{"compound": "Cu5Ta3O10", "space_group": "C2/m", "method": "r²SCAN+U with the gap of HSE06, with independent particles", "k_film(193 nm)": 1.35, "193 nm refractive index (RI) of the film": 1.93}
{"compound": "Na2PdS2", "space_group": "Cmc2_1", "method": "r²SCAN with the gap of HSE06, with independent particles", "k_film(193 nm)": 1.52, "193 nm refractive index (RI) of the film": 1.90}
{"compound": "Sb3AsO6", "space_group": "P-1", "method": "r²SCAN+rVV10 with the gap of HSE06, with independent particles", "k_film(193 nm)": 1.28, "193 nm refractive index (RI) of the film": 2.24}
{"compound": "Ga2Al3SeI9", "space_group": "R-3", "method": "r²SCAN with the gap of HSE06, with independent particles", "k_film(193 nm)": 1.30, "193 nm refractive index (RI) of the film": 2.21}
{"compound": "SiS2", "space_group": "I-42d", "method": "r²SCAN with the gap of HSE06, with independent particles", "k_film(193 nm)": 0.70, "193 nm refractive index (RI) of the film": 2.30}
{"compound": "ilmenite NiTiO3", "space_group": "R-3", "method": "r²SCAN+U with the gap of HSE06, with independent particles", "k_film(193 nm)": 0.98, "193 nm refractive index (RI) of the film": 2.40}
{"compound": "wurtzite InN", "space_group": "P63mc", "method": "r²SCAN with the gap of HSE06, with independent particles", "k_film(193 nm)": 1.23, "193 nm refractive index (RI) of the film": 2.05}
{"compound": "Sr6YGa(BO3)6", "space_group": "R-3", "method": "r²SCAN with the gap of HSE06, with independent particles", "k_film(193 nm)": 0.00, "193 nm refractive index (RI) of the film": 1.96}
{"compound": "NbIr2B2", "space_group": "Cc", "method": "r²SCAN, with independent particles", "k_film(193 nm)": 2.24, "193 nm refractive index (RI) of the film": 2.09, "thickness giving an optical density (OD) of 3 at a wavelength of 193 nm [nm]": 47}
{"compound": "CaAl2C2", "space_group": "Pnma", "method": "r²SCAN with the gap of HSE06, with independent particles", "k_film(193 nm)": 2.15, "193 nm refractive index (RI) of the film": 2.38}
{"compound": "MnAlB", "space_group": "Cmcm", "method": "r²SCAN, with independent particles", "k_film(193 nm)": 2.44, "193 nm refractive index (RI) of the film": 1.65, "thickness giving an optical density (OD) of 3 at a wavelength of 193 nm [nm]": 44}
{"compound": "Hf3Bi", "space_group": "I-4", "method": "r²SCAN, with independent particles", "k_film(193 nm)": 2.36, "193 nm refractive index (RI) of the film": 1.86, "thickness giving an optical density (OD) of 3 at a wavelength of 193 nm [nm]": 45}
{"compound": "Bi4AsO4Te", "space_group": "Cmmm", "method": "r²SCAN, with independent particles", "k_film(193 nm)": 1.97, "193 nm refractive index (RI) of the film": 1.20, "thickness giving an optical density (OD) of 3 at a wavelength of 193 nm [nm]": 57}
{"compound": "HfTa3B8", "space_group": "P6/mmm", "method": "r²SCAN, with independent particles", "k_film(193 nm)": 2.09, "193 nm refractive index (RI) of the film": 2.15, "thickness giving an optical density (OD) of 3 at a wavelength of 193 nm [nm]": 50}
{"compound": "Ti2TaB4", "space_group": "Imm2", "method": "r²SCAN, with independent particles", "k_film(193 nm)": 1.97, "193 nm refractive index (RI) of the film": 2.10, "thickness giving an optical density (OD) of 3 at a wavelength of 193 nm [nm]": 53}
{"compound": "Ac2Ti2O7", "space_group": "Imma", "method": "r²SCAN with the gap of HSE06, with independent particles", "k_film(193 nm)": 0.82, "193 nm refractive index (RI) of the film": 2.08}
{"compound": "delafossite CuAlO2", "space_group": "R-3m", "method": "r²SCAN+U with the gap of HSE06, with independent particles", "k_film(193 nm)": 1.40, "193 nm refractive index (RI) of the film": 1.39}
{"compound": "Cu2ZnTi2Ta2O12", "space_group": "P222", "method": "r²SCAN+U with the gap of HSE06, with independent particles", "k_film(193 nm)": 1.13, "193 nm refractive index (RI) of the film": 2.24}
{"compound": "BaIr4Ge4", "space_group": "I4/m", "method": "r²SCAN, with independent particles", "k_film(193 nm)": 1.75, "193 nm refractive index (RI) of the film": 2.05, "thickness giving an optical density (OD) of 3 at a wavelength of 193 nm [nm]": 60}
{"compound": "Sc2WC3", "space_group": "C2/m", "method": "r²SCAN, with independent particles", "k_film(193 nm)": 2.04, "193 nm refractive index (RI) of the film": 1.98, "thickness giving an optical density (OD) of 3 at a wavelength of 193 nm [nm]": 52}
{"compound": "Re2AgB3", "space_group": "P-3m1", "method": "r²SCAN+rVV10, with independent particles", "k_film(193 nm)": 2.03, "193 nm refractive index (RI) of the film": 2.16, "thickness giving an optical density (OD) of 3 at a wavelength of 193 nm [nm]": 52}
{"compound": "YIrH6", "space_group": "R-3m", "method": "r²SCAN with the gap of HSE06, with independent particles", "k_film(193 nm)": 1.38, "193 nm refractive index (RI) of the film": 2.25}
{"compound": "ZnHf4Se8", "space_group": "F-43m", "method": "r²SCAN, with independent particles", "k_film(193 nm)": 2.08, "193 nm refractive index (RI) of the film": 2.25, "thickness giving an optical density (OD) of 3 at a wavelength of 193 nm [nm]": 50}
{"compound": "CaY4ReIr2AlH24", "space_group": "R3m", "method": "r²SCAN with the gap of HSE06, with independent particles", "k_film(193 nm)": 1.31, "193 nm refractive index (RI) of the film": 2.46}